Simulation summary

r2SCAN+rVV10 run on LaMg2GaO5 [P-1] finished: net moment = 0.00 μB/atom
r2SCAN+rVV10 run on aluminum niobium iridium telluride AlNbIrTe5 [P-1] finished: largest atomic moment = 0.72 μB, magnetisation = 0.00 T, size of the spin polarisation at Fermi level = 0.00 %, lead of parallel spins over the best other order = -6 meV per magnetic atom